Simulation summary

We ran MACE-MPA-0 (machine-learned potential) on the Ti-Ta-W compound TiTaW₃ (No. 42) (remark: without LO-TO splitting) and found that its highest optical phonon frequency at Γ is 218 cm-1. We ran hybrid DFT (HSE06) on Cu2ZnGeTe4 (I-4) (+1% uniaxial strain along [001]) and found that its calculated minimum direct band gap is 0.713 eV. When Cd2ZnC10N4O8H14Cl4 (P-1) is calculated with DSH, the calculated minimum direct band gap is 6.390 eV. When C3H6N8 (P-1) (+2% biaxial strain in the (001) plane, other dimensions held) is calculated with r2SCAN+D3(BJ), the strain energy is 1.020 meV atom⁻¹ and the avg. in-plane stress (+ = tension) is 0.904 GPa.